Simulation summary

According to r²SCAN, P substituting for N in Na5WNO4 in Cmc21 (1 in 4) has a lattice parameter along the a axis of 9.849 Å, a unit cell dimension b of 5.916 Å, a unit cell dimension c of 10.55 Å, an average distance from the dopant atom to the nearest neighboring atom of 2.235 Å and a per-atom volume change ΔV/V0 of 3.188 %.
At the rVV10 level, V_Te^{0} (site 3 of 7) in W2Mo2STe7 in P3m1 (vs. pure elements, 36 atoms/cell) shows an E_form of 2.40 eV.
According to HISS, a (100)-oriented surface of Y-In-Sn compound Y2InSn2 in P4/mbm (15.4 Å thick) has a work function φ of 3.43 eV.
According to WC, a (110)-oriented surface of Ti-Ni compound Ti3Ni5 in P4/mmm (6.5 Å thick) has a DOS near EF (about ±0.2 eV) of 0.793 states/eV per atom.
At the r²SCAN level, Sr2As (strontium arsenide) in I4/mmm shows a lattice parameter along the a axis of 4.820 Å and a unit cell dimension c of 16.90 Å.
According to EAM (force field), the Ti-Co-Cu compound Ti5Co6Cu in Immm (remark: doubtful: it relaxed to a cell whose proportions differ from the given one's by over 8%) has an atomic volume of 13.7 Å³/atom.
At the r²SCAN level, NbPd12Al3 in P4/mmm shows an E_f of -0.60 eV/atom.
At the GGA-PBEsol level, the Fe-Co-Pt-Ni compound Fe4Co4PtNi in Amm2 shows a magnetic moment of 1.75 μ_B/atom.
At the optB88-vdW level, a (001)-oriented surface of Cs2PdH2 (cesium palladium hydride) in Pnnm (8.1 Å thick) (remark: doubtful: it includes the strain energy of another functional's geometry) shows a surface formation energy of 0.30 J m-2.
According to PET-OMat-S (machine-learned potential), MgZn2P2 in C2/m has an atomic volume of 17.6 Å³/atom.
At the LDA (VWN) level, 1T-tantalum disulfide in P-3m1 shows a DOS near EF (about ±0.4 eV) of 0.473 states/eV per atom.
At the HISS level, a neutral Ru vacancy in RuNiCu2Al4 in Amm2 (32-atom cell) shows a DOS near EF (about ±0.4 eV) of 0.213 states/eV per atom.
According to r²SCAN+rVV10, a (10-10)-oriented surface of Cr-Rh compound CrRh5 in P-62m (16.0 Å thick) has a DOS near EF (about ±0.2 eV) of 1.315 states/eV per atom.
At the r²SCAN+D3(BJ) level, a two-dimensional (2D) nanosheet of Ga2TeSe in C2/m (1L nanosheet) shows a directionally averaged hole effective mass (harmonic mean) of 2.711 mₑ.
At the r²SCAN level, Ti_Ta in TaRhSi (tantalum rhodium silicide) in Pnma (substitution level 1/8) (remark: doubtful: the average over energy may be far from the value at the Fermi level itself, and can even change the other way) shows a DOS near EF (about ±0.4 eV) of 0.381 states/eV per atom.
At the GGA-PBEsol level, Be_Mn in CrB-type manganese monoboride (substitution level 1/12) shows a DOS near EF (about ±0.4 eV) of 0.663 states/eV per atom, a degree of spin polarisation around EF of 22.00 %, a net spin magnetic moment per cell of 15.39 μ_B and a maximum local spin moment of 1.695 μ_B.
According to DFT-LDA, the Fe-Pt-Ni compound Fe4Pt3Ni in P4/mmm has a magnetic moment of 1.59 μ_B/atom.
At the revTPSS level, Bi_Zn (site 2 of 2) in Mg5Zn3Se8 (magnesium zinc selenide) in Cmm2 (substitution level 1/6) shows a net spin magnetic moment per cell of 1 μ_B and a maximum local spin moment of 0.315 μ_B.
According to HSE, Fr2PdH6 in Fm-3m has a theoretical widest band gap in the vicinity of the Fermi level of 4.409 eV and a theoretical E_LUMO − E_HOMO of 4.409 eV.
According to DFT-LDA, the (100) surface of MgAg2GeO4 in I-4 (10.0 Å film) has an ionization potential of 6.37 eV.
At the GGA-PBEsol level, Ba6Au3SbAs2 in Immm (remark: doubtful) shows an ε∞ (isotropic average) of 21.60 and an orientationally averaged refractive index in the long-wavelength limit of 4.648.
According to GGA-PBEsol, a neutral Sn vacancy (6-fold site) in ZrCuSn in P31m (27-atom cell, from the pure elements) has an E_form of 2.22 eV.
According to r²SCAN+D3(BJ), a (110)-oriented surface of MgAuSb (magnesium gold antimonide) in F-43m (13.7 Å thick) has a work function φ of 4.00 eV.
According to r²SCAN, a neutral Sc-on-Mn antisite in Sc2MnS4 in Fd-3m (28-atom cell) (remark: not the ground state; doubtful: the moment doesn't fit the electron count, so bands are partly filled on this k-mesh) has a theoretical widest band gap in the vicinity of the Fermi level of 1.355 eV and a theoretical E_LUMO − E_HOMO of 0.000 eV.